1. gas-phase dissociative ionization e⁻ + InHMe2 → InMe2⁺ + H + 2 e⁻: PBE0-D3(BJ)//ωB97X-D3(BJ) (remark: not checked against measurements) Eth (thermochemical, 0 K) 8.69 eV
2. BPSG (Si28B6P4O75 model, Si:B:P = 14:3:2), reaction Si-O + H2O → Si-OH + H-O of one molecule with one Si-O bond, 3 typical bonds, averaged: PBE0-D3(BJ) on r2SCAN+rVV10 geometries (remark: the same calculation in r2SCAN+rVV10 missed its lab check on reaction energies; the glass is a bond-switching model) overall reaction energy from the free gas molecule and guest-free glass to the product (negative if downhill) 0.37 eV